Ru(0001) (clean surface), reaction HfCp2Me2 → Hf(C5H5)Me2* + C5H5* (HfCp2Me2 = bis(cyclopentadienyl)dimethylhafnium) at a full inhibitor layer of 3-hexyne (bound by hexyne → C6H9* + ½ H2; 3.2 per nm²), 1.57 nm² cell, gas at 10 Pa by transition-state theory on r2SCAN+rVV10 (remark: not checked against measurements; from a constrained structure, not a true saddle; the final products' energy is unknown; with estimated vibrations) → base-10 logarithm of the per-site net rate in s⁻¹ at 150 °C, assuming no competing reactions -42.4, base-10 logarithm of the per-site net rate in s⁻¹ at 250 °C, assuming no competing reactions -35.0, base-10 logarithm of the per-site net rate in s⁻¹ at 350 °C, assuming no competing reactions -29.9